First-principles data

γ-indium monoselenide, C in an interstitial position | HSE06 (remark: a lower state may be missing; this method missed its lab check on levels) | zero-phonon line for hole capture in charge state -1: 0.61 eV | lattice relaxation energy for hole capture by the -1 charge state: 0.30 eV
a single Ag adatom at a close-packed step of fcc Co(100) | transition-state theory on RPBE (remark: the same calculation in r2SCAN+rVV10 missed its lab check on barriers) | single-path rate of adatom descent at the step via the hopping mechanism at 25 °C: 36000 s⁻¹ | single-path rate of adatom descent at the step via the hopping mechanism at 100 °C: 1.3e+06 s⁻¹ | single-path rate of adatom descent at the step via the hopping mechanism at 250 °C: 7.3e+07 s⁻¹ | single-path rate of adatom descent at the step via the hopping mechanism at 400 °C: 6.9e+08 s⁻¹
cubic Zn$_3$MgSe$_4$ (P-43m), C incorporated on the Mg sublattice, alloy with an ordered atomic arrangement | HSE06 (remark: a charge may not be stable; the host's gap may be too narrow) | (2-/-) defect level above the top of the valence band: 2.35 eV | (2-/-) defect level below the bottom of the conduction band: 0.29 eV
near-interfacial germanium vacancy in a SiO$_2$/Si$_{0.75}$Ge$_{0.25}$ heterostructure ((110) orientation, Si$_{0.75}$Ge$_{0.25}$ strained to match Si), 4.6 Å into the Si$_{0.75}$Ge$_{0.25}$ from interface 2, site bonded to 4 Si | HSE06 (remark: one site in one model; the carrier is trapped on other atoms nearby; its rebonding leaves an atom further out short of a bond) | integrated spin density in charge state -1: 1 μ_B | shortest Si–Si internuclear distance across the vacancy with defect charge q = -1: 2.43 angstrom | Hirshfeld spin moment of the Si atom carrying the most spin, charge state -1: 0.20 μ_B
rutile SnO2 (P42/mnm), In on Sn's site, charge 0, spin 1/2, about Cs symmetry, nucleus: In with 6 O at 2.09 to 2.29 Å, part of the defect, 2.29 Å from the atom with the most spin | HSE06 (remark: the isotropic part lacks core polarization) | principal ¹¹⁵In hyperfine coupling constant of smallest magnitude: -40.5 MHz | ¹¹⁵In A-tensor principal component (middle in magnitude): -42.1 MHz | ¹¹⁵In HFC tensor principal value of greatest magnitude: -46.1 MHz
aqueous conversion of [Zr(C6H10NO4)(OH)(H2O)2] (capped octahedral, singlet, ligand bound by 2 alcohol O, 1 amine N and 1 carboxyl O) to [Zr(C6H11NO4)(OH)2] (octahedral, singlet, ligand bound by 1 alcohol O, 1 alcohol OH, 1 amine N and 1 carboxyl O, protonated at coordinated alcohol O), balanced by liquid water; ligand, in any protonation state: bicinate | r2SCAN-D4/SMD//B3LYP-D4 with no outer waters (remark: not checked against measurements) | ΔG°(25 °C): -6.6 kJ/mol
hydrogen interstitial defect in a-Sn-Zn-O, Sn/Zn = 1/2, average over sites | DD-PBE0 (remark: a learned potential made the glass; not checked against measurements; in r2SCAN it would probably ionise first at some sites) | E$_a$,min of a single metal-to-metal H hop, q = -1: 0.99 eV
zinc-blende ZnSe (F-43m), Sn on Zn's site, net spin 1 μB at charge +1 and 0 μB at charge 0 | HISS (remark: such barriers missed their lab check, and real ones can be far lower) | E$_b$ (Marcus), electron capture, q = +1: 0.23 eV | classical hole capture barrier at charge 0 from the configuration coordinate diagram: 1.29 eV | E$_b$ (Marcus), hole capture, q = 0: 0.88 eV
pristine ruthenium (0001) surface, one impact of a neutral 25 eV Cl atom, normal impact on a slab at 0 K, aimed 0.1 Å away from the topmost Ru, with a top Ru atom 0.10 Å off the incident axis and another Ru, 2.0 Å deep, 1.48 Å off it | r2SCAN molecular dynamics (remark: one trajectory, not a mean) | residual kinetic energy of the retained atoms when the run ends at 704 fs: 5.01 eV | potential energy change at the end of the simulation (704 fs): 4.06 eV | dissipated energy E$_{diss}$ from damping that mimics the surrounding solid (end of run, 704 fs): 10.52 eV
second transition state in the aqueous oxidation of the Si-H bond of Si(CH3)3-H (a cluster model of hydrogen-rich SiC or SiCO) by HO2⁻, 3 further explicit waters, etchant at 1 mol/L, multistep oxidation; at this point: Si-H breaks | B3LYP-D4/C-PCM | d(Si–H) for the bond to the leaving group: 2.256 angstrom | imaginary frequency magnitude: 335 1/cm
OsAl (Pm-3m), I trapped at a vacancy of Al | r2SCAN+rVV10 on rescaled r2SCAN geometries (remark: not checked against measurements; the lowest interstitial has a host atom off its site, which may take a high barrier to reach; the small cell strains the interstitial, raising its energy; the lone vacancy reconstructs, with one Os atom moved from its own site to a site of Al) | log₁₀(N$_{vac}$/N$_{host}$) for a trapped I fraction of 0.5 at T = 100 °C: -119.1 | log₁₀(N$_{vac}$/N$_{host}$) for a trapped I fraction of 0.5 at T = 400 °C: -65.3 | log₁₀(N$_{vac}$/N$_{host}$) for a trapped I fraction of 0.5 at T = 800 °C: -40.3
zircon-type hafnium silicate, Cd incorporated on the Hf sublattice | r2SCAN with HSE06 band edges + a polaron self-interaction correction (remark: a charge may not be stable) | zero-phonon line energy E$_{ZPL}$ for capture of an electron by the defect with charge -1: 5.76 eV | relaxation energy E$_{rel}$ (electron capture, initial charge -1): 1.11 eV | average phonon energy for electron capture in charge state -1: 73 meV | Huang–Rhys factor S (lower bound, electron capture, q = -1): 15.3 | classical barrier for nonradiative electron capture in the -1 charge state: 4.84 eV | full width at half maximum of the emission band at room temperature for electron capture at charge -1: 0.71 eV